Calculated properties

| Compound | System | Method | Ag-C distance to the leaving ligand in the reactant [Å] | Total Wiberg-Mayer bond order to the leaving ligand | Relaxed force constant of the bond that breaks [N/m] | Bader charge on the leaving ligand in the reactant [e] | Electronic dissociation energy to unrelaxed fragments [kJ/mol] |
|---|---|---|---|---|---|---|---|
| gas-phase reaction Ag(hfac)(CO) → Ag(hfac) + CO | hfac: hexafluoroacetylacetonato | PBE0-D3(BJ) | 1.986 | 0.61 | 161 | 0.03 | 115 |